First-principles data

A sheet of PtZrSSe3 (-0.75% biaxial strain in its plane) was studied in PBE, where its energy difference ΔE with respect to the unstrained lattice equals 1.295 meV/atom and its average in-plane stress σ2D (+ tensile, − compressive) equals -0.627 N/m.
orthorhombic MgNi₂P [#62] (under uniaxial strain of +1% in the [001] direction) was studied in PET-MAD-S 1.6 (machine-learned potential), where its energy difference ΔE with respect to the unstrained lattice equals 0.402 meV/atom and its tension-positive uniaxial stress equals 1.037 GPa.
Within MACE-MPA-0 (machine-learned potential), LiNbO2 [P63/mmc] (-1% biaxial strain in the (0001) plane) is found to have an energy difference ΔE with respect to the unstrained lattice of 3.128 meV/atom and an average in-plane normal stress (+ tensile, − compressive) of -4.969 GPa.
ScAlN2 [P4/mmm] (+0.8% biaxial strain in the (100) plane) was studied in PET-OMAD-S+D3(BJ) (machine-learned potential), where its energy difference ΔE with respect to the unstrained lattice equals 2.007 meV/atom and its average in-plane normal stress (+ tensile, − compressive) equals 4.127 GPa.